Calculated properties

Crystal, System, Method, Remark, Result
Zr62Ti38 amorphous alloy (at.%), -, r2SCAN, a learned potential made the glass; some cells are partly ordered, isochoric specific heat capacity from harmonic phonons at 500 K 0.328 kJ/(kg K); isochoric specific heat capacity from harmonic phonons at 600 K 0.329 kJ/(kg K)
a-Si40N40O20, "Pt on the Si site (Pt_Si), site-averaged", HSE06, this method failed its lab check in oxides; a learned potential made the glass, effective Hubbard U in charge state -1 0.88 eV